DFT results

Task: estimate the HSE result for substitutional As on the Se site (AsSe) in MoSSe (P-6m2, No. 187) (1 out of 8) (remark: doubtful).
Answer: net spin magnetisation per cell 0.500 μ_B and maximum spin magnetic moment on a single atom 0.079 μ_B

Task: estimate the DFT-LDA result for the (10-10) hcp Ru surface (9.3 Å slab).
Answer: average distance from each atom to its closest neighbor 2.583 angstrom, film thickness (nucleus to nucleus) 7.495 angstrom and closest atom–atom distance 2.569 angstrom

Q: What does MACE-MPA-0 (machine-learned potential) give for GaLuO3 (C2/m, No. 12)?
A: The shear modulus (VRH average) is 59.21 GPa and the VRH-averaged elastic modulus E is 154.6 GPa.

Task: estimate the GGA-PBEsol result for the (0001) surface of Ti (P6/mmm) (12.1 Å film).
Answer: average distance from each atom to its closest neighbor 2.633 angstrom, film thickness (nucleus to nucleus) 10.92 angstrom and closest atom–atom distance 2.606 angstrom

Q: What does GGA-PBE give for the (100) O8SiSnZr2 surface (I-4m2, No. 119) (6.8 Å slab)?
A: The electron affinity is 4.8 eV.

Task: estimate the GGA-PBE result for Cd substituting for Sb (next to 1 Se and 5 Te) in a sheet of Bi2Sb2SeTe5 (1 in 4) (remark: doubtful: it includes the strain energy of another functional's geometry).
Answer: energy of substitution 0.3 eV

Q: What does revPBE+D3(BJ) give for the (010) CdP4 surface (P21/c, No. 14) (7.7 Å slab) (remark: doubtful: the cells may differ in a second way, such as a distortion that only some of them made, so their differences needn't come from the stated change)?
A: The ionization energy is 4.8 eV.

When Pd (fcc, Fm-3m) is measured, the mean surface energy is 2.1 J/m².
Task: estimate the GGA-PBEsol result for the (001) surface of Pd (Fm-3m) (11.6 Å film).
Answer: surface energy σ 1.9 J/m²